According to r²SCAN on r²SCAN+rVV10 geometries, an S atom (bonded to H, and to 3 Cu of the surface) of intact adsorbed SH on pristine copper (111) substrate (surface coverage 1.14 nm⁻²) has a Bader charge of S (ground state) of -0.34 e, a Bader charge of S (with the core hole, counting its charge) of -0.35 e and an adsorbate's gain of Bader electrons with the core hole (which overstates the charge transfer) of 0.70.
At the transition-state theory on ωB97M-V//r²SCAN+rVV10 level, (ethylcyclopentadienyl)(pyrrolyl)ruthenium adsorbed on a full inhibitor layer of acetylacetone (enol) (bound by Hacac + NH2* → C5H7O2* + NH3; 3.4 per nm²), less one molecule per cell, on amorphous Si3N4 with 4.3 NH2 and 4.3 NH per 100 Å² of surface (surface cell area 1.16 nm²) (remark: not checked against measurements; one patch of a glass that a learned potential made; the slab has a lower form; with estimated vibrations) shows a Arrhenius activation energy of molecular desorption (250 °C) of 0.90 eV, a log10 of the rate constant of molecular desorption in s⁻¹ (150 °C) of 7.2, a log10 of the rate constant of molecular desorption in s⁻¹ (250 °C) of 9.3 and a log10 of the rate constant of molecular desorption in s⁻¹ (350 °C) of 10.7.
According to r2SCAN, an In atom (with a share of the trapped electrons; neighbours O at 2.10, 2.18 and 2.40 Å; H at 2.11 Å; nearest metal In at 2.82 Å; 1.4 Å from the defect) at an O vacancy holding one H (charge -1; as H on metal; the missing O was bonded to 2 In and 1 Ga; nearest metals In at 1.4 Å, In at 1.9 Å, Ga at 2.2 Å, In at 3.4 Å and In at 3.4 Å) in amorphous In-Ga oxide (In:Ga = 2:1) (remark: not checked against measurements; a learned potential made the glass; metals trap two of the electrons, and in HSE06 such forms are almost never as stable as charge +1; without the cell's charged background, about 0.2 eV higher per unit of positive charge; with the core hole its sign may differ) has an initial-state In 1s binding-energy shift (relative to its element's mean in the defect-free film) of 0.51 eV and an initial-state In 1s binding-energy shift (relative to the same atom without the defect) of 1.09 eV.
At the B2GP-PLYP-D3(BJ)//ωB97X-D3(BJ) level, gaseous GaCl3(NHMe2) (name: trichloro(dimethylamine)gallium) (remark: not checked against measurements) shows a vertical ionization energy of 10.71 eV, an adiabatic ionization energy (the cation is in loosely held pieces) of 9.44 eV, an adiabatic electron affinity of 0.48 eV and an anion vertical detachment energy of 2.32 eV.
At the LAK on r²SCAN geometries level, a Ga atom (neighbours O at 1.86, 1.92, 1.95, 2.01 and 2.10 Å; nearest metal Ga at 3.01 Å; 4.83 Å from the defect) at an O vacancy holding one H (charge 0; as H on metal; the missing O was bonded to 1 In, 1 Ga and 2 Zn; nearest metals Zn at 1.7 Å, In at 2.1 Å, Ga at 2.3 Å, Zn at 2.4 Å and In at 3.4 Å) in amorphous InGaZnO4 quenched at 270 K/ps (remark: a learned potential made the glass; it may ionize in a larger cell; this form is never the stable one in HSE06) shows a net s spin on the atom (in its PAW sphere) of 0.004 electrons, a net p spin on the atom (in its PAW sphere) of 0.002 electrons and a net d spin on the atom (in its PAW sphere) of 0.001 electrons.
At the r²SCAN-D4/SMD//B3LYP-D4 level, Si–Si bond cleavage by aqueous F⁻ at the (100)-like Si(OH)F-Si edge site of the H-terminated Si10 cage cluster (3 added explicit waters, c(etchant) = 1 mol/L, along the associative path) (remark: this method missed its lab check; in ωB97M-V/SMD it lies below a neighboring minimum, so is no barrier from that side) shows a Gibbs energy of the first transition state relative to the separated reactants (Si-F forms, 25 °C) of 15.5 kJ/mol.
According to ωB97M(2)//PBE0-D3(BJ), the gas-phase reaction B(nPr)Cl2 → BHCl2 + propene (remark: not checked against measurements) has a reaction enthalpy at 298 K of 135.1 kJ/mol.
According to r2SCAN, an interstitial Li atom in GaN (net charge +1 e) has a distance from Li to N (the 3 nearest N) of 1.95 Å, a stretching force constant between Li and N (the 3 nearest N) of 2.7 eV/Å², a distance from Li to Ga (the 3 nearest Ga) of 2.32 Å, a stretching force constant between Li and Ga (the 3 nearest Ga) of 4.3 eV/Å², a distance from Li to Ga (the 4th to 6th nearest Ga) of 2.40 Å and a stretching force constant between Li and Ga (the 4th to 6th nearest Ga) of 3.4 eV/Å².
At the B3LYP-D4/C-PCM level, the aqueous reaction of OH⁻ and N(CH3)4⁺ with SiF3-N(SiH3)2 (a model cluster for Si3N4) that breaks the Si–N bond (extra explicit H2O: 3, etchant: 1 mol/L, preassociated, mechanism: associative) (remark: this method missed its lab check; ωB97M-V's Si-N barriers are far below those from measured etch rates) shows a Gibbs energy rise at 25 °C (between the two points that set ωB97M-V's barrier) of 86.9 kJ/mol.
At the HSE06 level, Ge2InLa2 in #127 (geometry optimized at the r²SCAN level) shows a mean Fermi velocity of 5.61 ×10⁵ m/s.
At the ωB97M-V/C-PCM//B3LYP-D4 with no outer waters and a literature proton hydration energy level, the aqueous half-reaction [Cu(C6H5O7)(H2O)3]⁻ + e⁻ ⇌ [Cu(C6H5O7)(H2O)]²⁻ + 2 H2O (ligand, in any protonation state: citrate) (remark: the same calculation in ωB97M-V/SMD missed its lab check) shows a standard reduction potential vs SHE of 0.04 V.
According to PBEsol, an interstitial Na atom in Si (net charge +1 e) (remark: its small supercell probably lowers the symmetry) has an on-site force constant of Na (softest direction) of 8.3 eV/Å², an on-site force constant of Na (intermediate direction) of 8.3 eV/Å² and an on-site force constant of Na (stiffest direction) of 8.4 eV/Å².
At the optB88-vdW//r²SCAN+rVV10 level, diethylzinc adsorbed on a full inhibitor layer of aniline (bound by aniline → C6H6N* + ½ H2; 2.6 per nm²) on bare Mo(110) (1.54 nm² cell) (remark: not checked against measurements; its electronic state is in doubt) shows a molecular adsorption energy (negative if bound) of -0.70 eV.
According to DD-PBE0 on HSE06 geometries, an interstitial H atom adjacent to an interstitial F atom in monoclinic HfO2 in #14 (charge -1, spin 1/2, about C1 symmetry, nucleus: Hf with 7 O at 2.08 to 2.27 Å and 1 H at 2.42 Å, with the most spin) (remark: this charge is never the stable one) has a net spin on the atom (in its Voronoi cell) of 0.322 electrons.
According to detailed balance with unit sticking on optB88-vdW//rev-vdW-DF2, CH2NH adsorbed on Si-terminated TaSi2(10-12) (remark: the same calculation in rev-vdW-DF2 missed its lab check on binding energies; the surface itself rearranges) has a log10 of the desorption rate constant in s⁻¹ (200 °C) of -3.2, a log10 of the desorption rate constant in s⁻¹ (300 °C) of 0.5 and a log10 of the desorption rate constant in s⁻¹ (400 °C) of 3.0.
At the r²SCAN+rVV10//rev-vdW-DF2 level, the reaction C2H5* → CH3CH* + H* on Ni-terminated δ-Ni2Si(100) (axes b < a < c) (remark: the same calculation in rev-vdW-DF2 missed its lab check) shows an activation barrier from the adsorbed reactant of 0.72 eV.
According to PBEsol, Pt ad-cluster of 3 atoms on W(110) (most stable configuration found, no reaction with the surface) (remark: the same calculation in r2SCAN+rVV10 missed its lab check) has a binding energy per atom against isolated adatoms (positive if bound) of 0.13 eV, an energy to detach one atom as an isolated adatom of 0.28 eV and an energy per atom relative to the bulk metal of -0.80 eV.
According to ωB97M-V//PBE0-D3(BJ), the gas-phase reaction Ni(EtCp)2 → Ni(cyclo[C(CH2)CHCHCHCH])(EtCp) + CH3 (remark: not checked against measurements) has a reaction enthalpy at 298 K of 304.5 kJ/mol.
At the PBEsol ΔSCF on r²SCAN geometries level, an interstitial F atom in quartz (O2Si) in #154 (charge -1, atom: O with 2 Si at 1.58 to 1.73 Å, 3.4 Å from the defect) (remark: such values missed their lab check) shows a core-level O 1s binding-energy shift (relative to the perfect crystal) of -2.20 eV.
At the ωB97X-D3(BJ) level, gaseous Ir(acac)(C4H6) (name: (acetylacetonato)(butadiene)iridium) shows a Hirshfeld charge on the Ir atom of 0.18 e, a Hirshfeld charge on the acetylacetonato ligand of -0.14 e and a Hirshfeld charge on the butadiene ligand of -0.03 e.
At the scalar-relativistic r²SCAN level, a two-atom system of uncharged He and Re in free space (lowest state identified, spin-unrestricted SCF) shows a net number of unpaired spins (2.4 Å apart) of 5, a net number of unpaired spins (2.6 Å apart) of 5, a net number of unpaired spins (2.8 Å apart) of 5, a net number of unpaired spins (3 Å apart) of 5 and a net number of unpaired spins (3.25 Å apart) of 5.
At the CCSD(T)//ωB97X-D3(BJ) level, gaseous Si(nPr)F2 (name: difluoro(propyl)silicon) shows an adiabatic electron affinity of 1.68 eV.
At the PBE0-D4//rev-vdW-DF2 level, solid Ca(C9H10BN6)2 (C9H10BN6 has SMILES c1cnn([BH-](n2cccn2)n2cccn2)c1) (hypothetical P21/c molecular crystal with 4 formula units in the primitive cell, packing taken from the Sr analog) (remark: the same calculation in rev-vdW-DF2 missed its lab check on differences between like compounds) shows a static sublimation energy (no vibrations) of 155.0 kJ/mol, a sublimation enthalpy at 298 K (estimated as the static energy minus 2RT) of 150.0 kJ/mol and a D4 dispersion part of the static sublimation energy of 170.1 kJ/mol.
According to r²SCAN+rVV10, a freestanding (-111)-oriented monoclinic Hf0.5Zr0.5O2 (P21/c) thin film with a thickness of 5 cation layers (Hf and Zr on alternate atomic planes, top and bottom surfaces each with 1 × (2 Cl in place of one O) per 44 Å² cell) (remark: not checked against measurements) has a mean cation Bader charge in cation layer 1 (counted from the face with the higher vacuum level) of 2.63 e, a mean cation Bader charge in cation layer 2 (counted from the face with the higher vacuum level) of 2.66 e, a mean cation Bader charge in cation layer 3 (counted from the face with the higher vacuum level) of 2.66 e, a mean cation Bader charge in cation layer 4 (counted from the face with the higher vacuum level) of 2.67 e and a mean cation Bader charge in cation layer 5 (counted from the face with the higher vacuum level) of 2.63 e.
At the LAK on r²SCAN geometries level, an O atom (bonded to 3 In; 3.98 Å from the defect) at interstitial H (charge -1; as H on metal; nearest metals Zn at 1.7 Å, Ga at 1.7 Å, Zn at 2.8 Å, Zn at 2.9 Å and Ga at 3.1 Å) in amorphous In-Ga-Zn oxide (In:Ga:Zn = 5:1:3) (remark: such values missed their lab check; a learned potential made the glass; usually not the lowest form at this charge; includes a lasting rearrangement of the glass) shows a quadrupole coupling C_Q of ¹⁷O of -3.80 MHz.
According to TASK, V_Si near the interface of Si0.75Ge0.25 grown pseudomorphically on Si(001) (3.4 Å into the Si from interface 1, at a site bonded to 4 Si) (remark: one site in one model; shallow levels aren't counted; a nearby site is lower; a lower state of another sort isn't counted) has a stable charge with the Fermi level at the VBM of Si0.75Ge0.25 of 0.00 e and a stable charge with the Fermi level at the CBM of Si0.75Ge0.25 of -2 e.
At the BEEF-vdW on rescaled rev-vdW-DF2 geometries level, Ga in place of one Mo atom 1.1 Å below the Si-terminated tetragonal MoSi2(112) surface (Ga relaxes off the site) (remark: the same calculation in rev-vdW-DF2 missed its lab check on pure metals) shows a substitution energy (Ga taken from gaseous GaH3 minus 3/2 H2, Mo returned to solid Mo) of 1.28 eV and a segregation energy (from the like site 5.0 Å deep, negative if this site is favored) of -1.15 eV.
According to r²SCAN-D4//ωB97X-D3(BJ), the reactant complex of the gas-phase oxidative addition Ir(EtCp) + HI → IrH(EtCp)I (multiplicity = 3) (remark: not checked against measurements; strong spin-orbit coupling is left out) has an enthalpy at 298 K relative to the separated reactants of -124.4 kJ/mol.
According to PBEsol ΔSCF on r²SCAN+rVV10 geometries, an N atom (bonded to 2 C and Ti; one of 4 alike) of gaseous tetrakis(diethylamido)titanium (Ti(NEt2)4) (single molecule in vacuum) has a core-level N 1s binding energy (from the vacuum level, calibrated to one measured line) of 402.60 eV and a core-level N 1s binding-energy shift (relative to N bonded to 3 H in gaseous NH3) of -2.92 eV.
According to r2SCAN, the C interstitial at the (011) twin boundary of C54-type TiSi2 (most stable interstitial site, one solute atom per 1.13 nm², with a the shortest axis and c the longest) (remark: not checked against measurements) has a segregation energy from an interstitial site in bulk TiSi2 (negative if bound) of -0.14 eV.
At the r²SCAN+rVV10//rev-vdW-DF2 level, the fragmentation of an adsorbed star-shaped C4 cluster into adsorbed CCC and a carbon adatom on silicon-terminated CoSi2(111) (star-C4: three bare carbon atoms around a fourth) (remark: not checked against measurements; the surface itself rearranges) shows a reaction energy (each species adsorbed separately) of 0.23 eV.
At the ωB97X-D3(BJ) level, the gas-phase ligand exchange SnCl4 + Zn(C2H5)2 → Sn(C2H5)Cl3 + Zn(C2H5)Cl shows a Sn-C distance (new bond in the first product) of 2.11 Å, a Sn-C Mayer bond order (new bond in the first product) of 1.02, a Hirshfeld charge on the Sn in the first product of 0.54 e, a Zn-Cl distance (new bond in the second product) of 2.11 Å, a Zn-Cl Mayer bond order (new bond in the second product) of 1.02 and a Hirshfeld charge on the Zn in the second product of 0.50 e.